Simulation summary

1. monoclinic Al<sub>5</sub>InP<sub>3</sub>As<sub>3</sub>(010) in #8, 12.0-Å-thick slab: MACE-MPA-0 (machine-learned potential) γ<sub>surf</sub> 0.64 J m-2
2. tetragonal FeCo<sub>2</sub>(001) in #139, 10.6-Å-thick slab: DFT-LDA (remark: doubtful: it includes the strain energy of another functional's geometry) γ<sub>surf</sub> 3.34 J m-2
3. LiAg3Cl4 in C2/m, (100) surface, 19.1 Å film: DFT (PBEsol) (remark: doubtful: it includes the strain energy of another functional's geometry) γ<sub>surf</sub> 0.21 J m-2
4. tetragonal YIrCoSi<sub>2</sub>(100) in #119, 7.9-Å-thick slab: PET-OMat-S (machine-learned potential) γ<sub>surf</sub> 2.00 J m-2
5. δ-TiH<sub>2</sub>(110) in #225, 6.2-Å-thick slab: RPBE (remark: doubtful: it includes the strain energy of another functional's geometry) γ<sub>surf</sub> 1.56 J m-2
6. monoclinic ZrO<sub>2</sub>(010), 5.2-Å-thick slab: rigid-ion Morse (force field) γ<sub>surf</sub> 3.77 J m-2; vs lab value: ZrO2 (monoclinic, P21/c): mean surface energy 1.9 J/m² (surface enthalpy, derived from experimental data)
7. monoclinic ordered In<sub>0.4</sub>Ga<sub>0.6</sub>As(100) in #5, 9.2-Å-thick slab: DFT (PBEsol) γ<sub>surf</sub> 0.80 J m-2
8. Al3PAs2 in I-4m2, (100) surface, 10.0 Å film: PET-OMAD-S (machine-learned potential) γ<sub>surf</sub> 0.85 J m-2
9. orthorhombic CdHg<sub>4</sub>Se<sub>4</sub>Te(010) in #44, 9.0-Å-thick slab: r2SCAN meta-GGA (remark: doubtful: it includes the strain energy of another functional's geometry) γ<sub>surf</sub> 0.19 J m-2
10. rhombohedral InGaS<sub>3</sub>(11-20) in #161, 12.7-Å-thick slab: DFT (PBE) (remark: doubtful: it includes the strain energy of another functional's geometry) γ<sub>surf</sub> 0.01 J m-2
11. monoclinic AlNbO<sub>4</sub>(100) in #12, 11.6-Å-thick slab: SevenNet-0 (machine-learned potential) γ<sub>surf</sub> 1.28 J m-2
12. rhombohedral NaSn<sub>2</sub>As<sub>2</sub>(11-20) in #166, 6.1-Å-thick slab: DFT (PBE) γ<sub>surf</sub> 0.55 J m-2